First-principles data

gaseous SiCl(OH) (name: chloro(hydroxo)silicon) was studied in ωB97M-V//ωB97X-D3(BJ), where its change in the cation's energy on relaxing from the neutral's geometry equals -0.68 eV and its change in the anion's energy on relaxing from the neutral's geometry equals -0.25 eV.

gaseous PbF4 (name: lead tetrafluoride) was studied in ωB97M-V//ωB97X-D3(BJ), where its change in the cation's energy on relaxing from the neutral's geometry equals -1.31 eV and its change in the anion's energy on relaxing from the neutral's geometry equals -0.74 eV.

Within ωB97M-V//ωB97X-D3(BJ), gaseous NbO2Br (name: bromodioxoniobium) is found to have a change in the cation's energy on relaxing from the neutral's geometry of -0.41 eV and a change in the anion's energy on relaxing from the neutral's geometry of -0.18 eV.

gaseous tfac (name: the neutral radical of the trifluoroacetylacetonato ligand) was studied in ωB97M-V//ωB97X-D3(BJ), where its change in the cation's energy on relaxing from the neutral's geometry (the cation is rearranged) equals -1.50 eV and its change in the anion's energy on relaxing from the neutral's geometry equals -0.30 eV.

Within ωB97M-V//ωB97X-D3(BJ), gaseous NFBr2 (name: dibromofluoroamine) is found to have a change in the cation's energy on relaxing from the neutral's geometry of -0.76 eV and a change in the anion's energy on relaxing from the neutral's geometry (the anion is much stretched) of -1.28 eV.

gaseous CoCl2 (name: cobalt dichloride) was studied in ωB97M-V//ωB97X-D3(BJ), where its change in the cation's energy on relaxing from the neutral's geometry equals -0.10 eV and its change in the anion's energy on relaxing from the neutral's geometry equals -0.06 eV.

gaseous Ru(dmbd) (name: (2,3-dimethylbutadiene)ruthenium) was studied in ωB97M-V//ωB97X-D3(BJ), where its change in the cation's energy on relaxing from the neutral's geometry equals -0.18 eV and its change in the anion's energy on relaxing from the neutral's geometry equals -0.01 eV.

Within ωB97M-V//ωB97X-D3(BJ), gaseous SbCl3(NH3) (name: amminetrichloroantimony) is found to have a change in the cation's energy on relaxing from the neutral's geometry of -0.68 eV.

gaseous Hf(NMe2)2(OiPr) (name: bis(dimethylamido)(isopropoxo)hafnium) was studied in ωB97M-V//ωB97X-D3(BJ), where its change in the cation's energy on relaxing from the neutral's geometry equals -0.27 eV and its change in the anion's energy on relaxing from the neutral's geometry equals -0.06 eV.

Within ωB97M-V//ωB97X-D3(BJ), gaseous LaCp2 (name: bis(cyclopentadienyl)lanthanum) is found to have a change in the cation's energy on relaxing from the neutral's geometry of -0.02 eV.

Within ωB97M-V//ωB97X-D3(BJ), gaseous W(CO)4(PH3) (name: tetracarbonyl(phosphine)tungsten) is found to have a change in the cation's energy on relaxing from the neutral's geometry of -0.23 eV and a change in the anion's energy on relaxing from the neutral's geometry of -0.17 eV.

gaseous ZrHCl2 (name: dichlorohydridozirconium) was studied in ωB97M-V//ωB97X-D3(BJ), where its change in the cation's energy on relaxing from the neutral's geometry equals -0.39 eV.